formula	symmetry	functional	calculated band gap Eg [eV]
C₂₂H₂₄N₂O₆	P1̄	r2SCAN+rVV10	1.53